First-principles data

rhombohedral CsSbCl₆ (space group R3̄, no. 148) by mBEEF (remark: doubtful) -> mh* (harmonic average over directions) 7.318 mₑ
rhombohedral LiNa₅O₆ (space group R32, no. 155) by r²SCAN+D3(BJ)-ATM -> mh* (harmonic average over directions) 2.890 mₑ, largest normal-mode wavenumber at the simulation cell's Brillouin-zone center 769.1 cm^-1
rhombohedral Cd₃Be₂STe₄ (space group R3m, no. 160) by r2SCAN meta-GGA -> mh* (harmonic average over directions) 0.280 mₑ
monoclinic Zn₃CaTe₄ (space group Pm, no. 6) by r²SCAN+D3(BJ)-ATM (remark: doubtful) -> mh* (harmonic average over directions) 0.408 mₑ
rhombohedral ordered PbS₀.₂Te₀.₈ (space group R3̄m, no. 166) by DFT (PBEsol) -> mh* (harmonic average over directions) 0.109 mₑ, modulus of rigidity (Hill average) 27.60 GPa, modulus of elasticity (Hill average) 69.32 GPa, C11 82.75 GPa, C12 23.24 GPa
ZnSb2S (space group R3m) by rVV10 (remark: doubtful: the gap is so narrow that the bands may be inverted) -> mh* (harmonic average over directions) 0.091 mₑ
MgZn3Cl8 (space group C2) by DFT (PBEsol) -> mh* (harmonic average over directions) 1.374 mₑ, modulus of rigidity (Hill average) 4.34 GPa, modulus of elasticity (Hill average) 10.57 GPa, largest normal-mode wavenumber at the simulation cell's Brillouin-zone center 365.2 cm^-1, E_mix (ref. ZnCl₂ and MgCl₂, both I4̄2d) 0.541 meV atom⁻¹, Poisson's ratio from the Hill-averaged bulk and shear moduli 0.217
Na2TiTeO6 (space group Fm-3m) by DFT (PBEsol) (remark: doubtful) -> mh* (harmonic average over directions) 1.351 mₑ
tetragonal AgCsSe (space group P4/nmm, no. 129) by SG4 (remark: doubtful) -> mh* (harmonic average over directions) 0.610 mₑ
triclinic GaInZnSe₂STe (space group P1, no. 1) by r2SCAN meta-GGA -> mh* (harmonic average over directions) 0.362 mₑ, largest normal-mode wavenumber at the simulation cell's Brillouin-zone center 320.6 cm^-1, E_mix (ref. ZnInGaSe₃Te and ZnInGaS₃Te, both P1) 1.871 meV atom⁻¹
rock-salt SrO (space group Fm3̄m, no. 225), at 12 GPa by r2SCAN meta-GGA (remark: doubtful) -> mh* (harmonic average over directions) 0.993 mₑ
cubic ordered Mg₀.₂₅Hg₀.₇₅Se (space group P4̄3m, no. 215) by r²SCAN+rVV10 (remark: doubtful: the gap is so narrow that the bands may be inverted) -> mh* (harmonic average over directions) 0.092 mₑ
orthorhombic BiBa₄SbO₈ (space group Cmmm, no. 65) by DFT (PBEsol) -> mh* (harmonic average over directions) 0.998 mₑ
trigonal ordered InP₀.₇₅As₀.₂₅ (space group P3m1, no. 156) by DFT-LDA -> mh* (harmonic average over directions) 0.080 mₑ
RbCd2BO3BrCl (space group R3) by HISS -> mh* (harmonic average over directions) 2.131 mₑ, modulus of rigidity (Hill average) 9.47 GPa, modulus of elasticity (Hill average) 25.25 GPa, largest normal-mode wavenumber at the simulation cell's Brillouin-zone center 1290 cm^-1, E_mix (ref. RbCd₂BO₃Br₂ and RbCd₂BO₃Cl₂, both R32) -0.250 meV atom⁻¹, Poisson's ratio from the Hill-averaged bulk and shear moduli 0.333
LaPO3 (space group R3m) by r2SCAN meta-GGA -> mh* (harmonic average over directions) 1.443 mₑ
Pb4SSe2Te (space group Pmm2) by optB86b-vdW (remark: doubtful: the gap is so narrow that the bands may be inverted) -> mh* (harmonic average over directions) 0.125 mₑ
Mg2SnGeAs4 (space group I-4) by mBJ -> mh* (harmonic average over directions) 0.274 mₑ
CsRbCdZnF6 (space group F-43m) by r2SCAN meta-GGA (remark: doubtful) -> mh* (harmonic average over directions) 1.104 mₑ
monoclinic SnHfCa₂O₆ (space group C2/m, no. 12) by r2SCAN meta-GGA (remark: doubtful) -> mh* (harmonic average over directions) 2.252 mₑ
rhombohedral Al₂Ga₅P₄As₃ (space group R3m, no. 160) by r2SCAN meta-GGA -> mh* (harmonic average over directions) 0.235 mₑ
Sc3AsS2Se4 (space group Cm) by rVV10 (remark: doubtful) -> mh* (harmonic average over directions) 0.668 mₑ
monoclinic Mg₄SSeTe₂ (space group Cm, no. 8) by HSEsol (remark: doubtful) -> mh* (harmonic average over directions) 0.441 mₑ
orthorhombic Al₂NP (space group Pmc2₁, no. 26) by DFT (PBEsol) -> mh* (harmonic average over directions) 0.439 mₑ, modulus of rigidity (Hill average) 63.79 GPa, modulus of elasticity (Hill average) 164.1 GPa, Poisson's ratio from the Hill-averaged bulk and shear moduli 0.286, Vickers hardness predicted by an empirical model 9.633 GPa